Calculated properties

- lutetium pyrosilicate (C2/m): N12 average high-frequency dielectric constant 3.110, long-wavelength index of refraction (isotropic average) 1.764 [experimental value: Lu2Si2O7 (C2/m): refractive index 1.74 (Ce-doped)]
- Mo3 Ta2 V1 (P4/mmm): GGA-PBEsol K_0 244 GPa
- Cu1 Ga1 Pt2 (I4/mmm): HSE12s electronic density of states near the Fermi level (within about 0.2 eV) 0.195 states/eV per atom, Fermi velocity averaged over the Fermi surface 12.50 10⁵ m/s
- Ba1 In2 O6 Sr1 (Fm-3m): GGA-PBEsol volume per atom 14.6 A^3/atom
- Ta4MoW (Cmmm): PET-OMat-S (machine-learned potential) v_t (polycrystal) 1.814 km/s, Debye temperature Θ_D from the average sound velocity 235.3 K
- B1 Ga1 P2 (P-4m2), +0.5% uniaxial strain along [001]: WC elastic strain energy 0.225 meV per atom, uniaxial stress σ (positive in tension) 0.937 GPa
- Co1 H6 Y1 (R-3m): r2SCAN0 calculated electronic band gap 3.50 eV
- C1 Hf2 N3 Nb2 (Pmmm): GGA-PBEsol K_0 294 GPa
- MnP-type palladium monosilicide: HSE calculated electronic band gap 0.00 eV [experimental value: band gap 0 eV (B31, a metal, no gap)]
- Cs1 K1 Mg4 P4 Rb2 (I4mm), +1% biaxial strain in the (100) plane: LDA volume per atom 26.1 A^3/atom
- Hg3 K6 O1 (C2/m): r²SCAN unit-cell edge length a 13.20 angstrom, unit cell dimension b 7.823 angstrom, c 7.235 angstrom, ρ 3.813 g/cm³, mean distance to the closest neighbouring atom 2.675 angstrom, β (conventional cell) 96.51 °
- Al1 In2 Mg1 Sr2 (Cm): PET-OMAD-S (machine-learned potential) volume per atom 27.9 A^3/atom
- Ba1 Na2 Sb2 Sr1 (P-4m2): HSE calculated electronic band gap 1.80 eV
- Zn3Al (C2/m), +2% biaxial strain in the (010) plane, other dimensions held: HISS lowest zone-centre optic mode frequency (negative when imaginary) 72.99 cm-1
- Hf2 N3 Na1 (P-3m1), +1% biaxial strain in the (0001) plane, other dimensions held: vdW-DF3-opt2 (remark: without LO-TO splitting) highest phonon wavenumber at q = 0 (without LO–TO splitting) 621 cm-1
- Cd1 Mg2 S2 Se2 Zn1 (C2): PET-OMAD-S (machine-learned potential) K_0 56 GPa